* PtCuAl2 (Cmme): PBEsol formation energy per atom -0.6 eV per atom
* barium tantalum oxide (Ba<sub>3</sub>Ta<sub>2</sub>O<sub>8</sub>) (R-3m): r2SCAN formation energy per atom -3.2 eV per atom
* Ti-Cu-Al compound TiCuAl<sub>5</sub> (P4/mmm): PBEsol formation energy per atom -0.2 eV per atom
* Ba<sub>3</sub>Hf<sub>3</sub>Sb<sub>2</sub>P<sub>4</sub> (P-1): PET-MAD-S 1.6 (machine-learned potential) formation energy per atom -1.2 eV per atom
* barium calcium tantalum oxide (BaCa<sub>2</sub>Ta<sub>2</sub>O<sub>8</sub>) (R3m): WC formation energy per atom -3.1 eV per atom
* Zr3C2 (R-3c): r2SCAN formation energy per atom -0.8 eV per atom
* CrMo3Ru2 (R-3m): RPA@r2SCAN formation energy per atom 0.3 eV per atom
* GaAsO4 (Cmmm): LDA formation energy per atom -1.8 eV per atom [lab value: GaAsO4 (P3121): formation enthalpy = -240.6 kcal/mol (298 K)]